r²SCAN-L predicts that V_Au (q = 0) (next to 1 Ag, 5 Au, 3 In and 1 Sb) in monoclinic Ag1 Au6 In2 Sb1 (Cm) (cell size N_atoms = 30) has an average DOS within approximately ±0.4 eV of the Fermi level of 0.325 states/eV per atom. DFT-LDA predicts that S_O in delafossite copper indium oxide (R3̄m) (1 of 14 replaced) has a computed largest gap near EF of 0.317 eV and a computed energy of the lowest unoccupied state relative to the highest occupied state of 0.317 eV. PET-OMat-S (machine-learned potential) gives rhombohedral Ag1 Pd2 Sc4 (R3̄m) a formation enthalpy of -0.53 eV/atom. HSE06 hybrid DFT gives rhombohedral Ge1 Pt2 Si1 Zr2 (R3m) a shear modulus (VRH average) of 73.22 GPa, a VRH Young's modulus of 191.5 GPa, a c11 of 271.3 GPa, a c12 of 118.2 GPa, a c13 of 107.7 GPa and a c33 of 282.1 GPa. HSE06 hybrid DFT gives a neutral Cl vacancy (1-fold site) in LiCl2 (P-1) (24-atom cell) a computed energy of the lowest unoccupied state relative to the highest occupied state of 2.608 eV, a total spin magnetic moment of the cell of 1 Bohr magnetons and a maximum site-projected spin moment of 0.509 Bohr magnetons. DFT (PBEsol) gives Ti_Sc in trigonal N4 Sc2 Zr3 (P3̄m1) (1 of 8 replaced) (remark: doubtful) a total spin magnetic moment of the cell of 1.444 Bohr magnetons. r²SCAN+D3(BJ) predicts that Na_Si in trigonal tantalum disilicide (P3₁12) (1 of 18 replaced) has an average DOS within approximately ±0.4 eV of the Fermi level of 0.274 states/eV per atom. DFT-LDA gives orthorhombic Al3 Co1 Ni3 Pt1 (Amm2) a computed energy band gap of 0.00 eV.